First-principles data

Task: estimate the MACE-MPA-0 (machine-learned potential) result for InGaAl2O6 (space group #146) (+2.4% biaxial strain in the (0001) plane, other dimensions held).
Answer: E_strained − E_unstrained 17.26 meV atom⁻¹ and average in-plane stress (tensile positive) 10.79 GPa

Q: What does PET-MAD-S 1.6 (machine-learned potential) give for antifluorite Rb2Se (+1.6% biaxial strain in the (110) plane)?
A: The E_strained − E_unstrained is 1.771 meV atom⁻¹ and the average in-plane stress (tensile positive) is 0.396 GPa.

Task: estimate the DFT (LDA) result for MgZnO2 (space group #156) (+4.5% shear strain between [1-100] and [11-20]).
Answer: E_strained − E_unstrained 3.240 meV atom⁻¹ and shear stress σs 1.982 GPa

Task: estimate the DFT-PBEsol result for AlTaO4 (space group #60) (+2% uniaxial strain along [010]).
Answer: E_strained − E_unstrained 3.723 meV atom⁻¹ and tension-positive uniaxial stress 6.128 GPa

Task: estimate the SevenNet-0 (machine-learned potential) result for a sheet of WS2 (-2% biaxial strain in its plane).
Answer: E_strained − E_unstrained 12.97 meV atom⁻¹ and average in-plane stress σ2D (+ tensile, − compressive) -3.687 N/m

Task: estimate the CHGNet 0.3.0 (machine-learned potential) result for AlB7N8 (space group #8) (+3% biaxial strain in the (001) plane).
Answer: E_strained − E_unstrained 19.96 meV atom⁻¹ and average in-plane stress (tensile positive) 16.29 GPa

Q: What does PBE+D3(BJ) give for Mg3ZnO4 (space group R-3m) (+0.5% uniaxial strain along [0001])?
A: The E_strained − E_unstrained is 0.189 meV atom⁻¹ and the tension-positive uniaxial stress is 1.524 GPa.

Q: What does DFT (r2SCAN) give for cotunnite (PbCl2) (+1.6% uniaxial strain along [100], other dimensions held)?
A: The E_strained − E_unstrained is 0.830 meV atom⁻¹ and the tension-positive uniaxial stress is 0.606 GPa.

Q: What does CHGNet 0.3.0 (machine-learned potential) give for MnCoSn2O6 (space group R3) (-1.5% biaxial strain in the (0001) plane) (remark: not the ground state)?
A: The E_strained − E_unstrained is 2.977 meV atom⁻¹ and the average in-plane stress (tensile positive) is -2.647 GPa.

Q: What does PET-OMAD-S (machine-learned potential) give for MgZn5S4Te2 (space group #156) (+4.5% biaxial strain in the (0001) plane)?
A: The E_strained − E_unstrained is 29.57 meV atom⁻¹ and the average in-plane stress (tensile positive) is 4.345 GPa.

Q: What does DFT-PBEsol give for monoclinic HfMo2O8 (space group #15) (-1% biaxial strain in the (001) plane)?
A: The E_strained − E_unstrained is 1.959 meV atom⁻¹ and the average in-plane stress (tensile positive) is -2.197 GPa.

Q: What does PET-OMat-S (machine-learned potential) give for a 2D slab of HfZrSeS3O2 (+2% biaxial strain in its plane)?
A: The E_strained − E_unstrained is 6.276 meV atom⁻¹ and the average in-plane stress σ2D (+ tensile, − compressive) is 2.191 N/m.